DFT results

mBEEF predicts that a neutral native S interstitial in Ni3Cs2S4 (space group Fmmm, No. 69) (36-atom cell, from the pure elements) (remark: doubtful: it includes the strain energy of another functional's geometry) has a formation energy E_f of 0.59 eV.

r2SCAN gives a neutral As-on-Ag antisite in Li2CaAg2As2 (space group R-3m) (28-atom cell, from the pure elements) a formation energy E_f of 1.01 eV.

PET-OMat-S (machine-learned potential) gives neutral Se on the S site (site 3 of 3) in MoW3S6Se2 (space group P-6m2, No. 187) (36-atom cell, from the pure elements) (remark: doubtful: it includes the strain energy of another functional's geometry) a formation energy E_f of 0.37 eV.

HSE06 gives the neutral As vacancy (site 4 of 7) in Al4In3As7 (space group Cm, No. 8) (42-atom cell, from the pure elements) (remark: doubtful: it includes the strain energy of another functional's geometry) a formation energy E_f of 4.10 eV.